First-principles data

At the DFT (PBE) level, a (11$\bar{2}$0)-oriented C2 N2 Nb3 Ti1 surface (space group P$\bar{6}$m2, #187) (d$_{slab}$ = 7.6 Å) shows an electron work function of 3.95 eV.